formula	symmetry	case	method	remark	result
reaction ScCp2Cl(g) + 8/3 SiH3Cl(g) → ScSi(s) + 1/6 SiCl4(g) + 2 CpH(g) + 3/2 SiCl2(g) + 3 H2(g)	-	-	rev-vdW-DF2	this method missed its lab check, putting depositions too far uphill	electronic reaction energy 3.60 eV; reaction free energy with each gas at 1 bar (200 °C) 1.67 eV; reaction free energy with each gas at 1 bar (300 °C) 1.29 eV; reaction free energy with each gas at 1 bar (400 °C) 0.91 eV
a single Sb adatom on bare MgO(100)	-	-	rev-vdW-DF2	the same calculation in r2SCAN+rVV10 missed its lab check on barriers; the search for paths was incomplete; a saddle lies slightly off the traced path; assumes that the spin changes freely along the path	hopping diffusion barrier in the easiest direction 0.392 eV
clean Pt(111) single-crystal surface	-	ordered monolayer of the phosphonic acid C12H27O3P (R-PO(OH)2 → RPO3H* + ½ H2, R = dodecyl), coverage 3.75 molecules nm⁻², 1 per surface cell	rev-vdW-DF2	this kind of calculation missed its lab check	monolayer thickness (from the uncoated surface's top atom to the molecules', not counting H) 13.0 Å
amorphous Al2O3 between TiN(001) electrodes with 5.2 more O per nm²	-	added Si atom (bonded to 5 O at 1.71 to 1.84 Å; 2.2 Å into the amorphous Al2O3 from the electrode's outer plane) at Si on Al's site (2.2 Å into the amorphous Al2O3 from the electrode's outer plane) in a stack	r²SCAN	one small model of the interface; the stack has a lower, rebuilt form	Bader charge of Si (ground state) 3.28 e; gain of electrons on the atom with a core hole (in the bands within about 1 eV of the Fermi level) 0.03
hydroxylated bixbyite In2O3(111), with 3.4 bridging OH per nm²	-	adsorbed product of the step O-InMe2* + H2O → O-InMe(OH)* + CH4 (earlier: InMe3 binds at O-H and loses Me as CH4), coverage 0.56 per nm²	r²SCAN on r²SCAN+rVV10 geometries	the product may have lower forms	shift of the vacuum level by the adsorbate (relative to the adsorbate-free surface) 0.12 eV
the gas-phase reaction [GaH2(NMe2)]2 → 2 GaH2(NMe2)	-	-	a collision-limit estimate on CCSD(T)//PBE0-D3(BJ)	not checked against measurements	log10 of an upper bound on the high-pressure rate constant in s⁻¹ (200 °C) -1.9; log10 of an upper bound on the high-pressure rate constant in s⁻¹ (300 °C) 1.8
α-Al2O3	R-3c, No. 167	W_i center, overall spin moment 0 μB when the defect charge is 0, 1 μB when it is -1	HSE	a lower electronic state was found; one charge is never the lowest (negative U); such values missed their lab check	relaxation energy (charge 0, from the geometry of charge -1) 3.07 eV
amorphous indium zinc oxide with an atomic In:Zn ratio of 5:1	-	O atom (bonded to 3 In; to 2 In and 1 Zn without the defect; 3.13 Å from the defect) at interstitial H (charge -1; as H on metal; nearest metals Zn at 1.7 Å, In at 2.2 Å, In at 2.4 Å, Zn at 3.1 Å and In at 3.1 Å)	r²SCAN	not checked against measurements; a learned potential made the glass; usually not the lowest form at this charge; includes a lasting rearrangement of the glass; without the cell's charged background, about 0.2 eV higher per unit of positive charge; with the core hole its sign may differ	initial-state O 1s binding-energy shift (relative to its element's mean in the defect-free film) -0.02 eV; initial-state O 1s binding-energy shift (relative to the same atom without the defect) 0.18 eV
tetragonal MoSi2	I4/mmm, No. 139	Mo_i center	r²SCAN	this method missed its lab check on diffusion in compounds; its lowest form is Mo on Si's site plus Si interstitial; a lower path may exist	migration barrier (in the basal plane) 1.23 eV; saddle-point energy relative to the unreconstructed defect (in the basal plane) 0.02 eV; migration barrier (along c) 2.69 eV; saddle-point energy relative to the unreconstructed defect (along c) 1.48 eV
sinoite (Si2N2O)	-	Mo hopping between interstitial positions, path: the lowest for long-range travel along one line, charge +2	GGA-PBEsol	a rival form or path lies close; the supercell may bias an open shell's anisotropy; not checked against measurements	slope of the migration barrier with tensile biaxial strain in the (001) plane -4 meV/%; slope of the migration barrier with tensile strain under uniaxial stress along [100] -4 meV/%
zinc-blende ZnS	-	V_Zn center, overall spin moment 0 μB when the defect charge is 0, 1 μB when it is -1	r²SCAN	the spin is unsure; one charge is never the lowest (negative U); less sure for a partly filled level; from an extrapolated curve; such values missed their lab check	relaxation energy (charge 0, from the geometry of charge -1) 1.34 eV
AlH(CH3)2* dissociation to Al(CH3)2* and H* on the Al/Ni-terminated NiAl(110) surface at a preadsorbed CH3 coverage of 5.3 nm⁻²	-	slab cell with a surface area of 0.94 nm²	rev-vdW-DF2	this method puts whole depositions too far uphill	reaction energy (each species adsorbed separately) -0.03 eV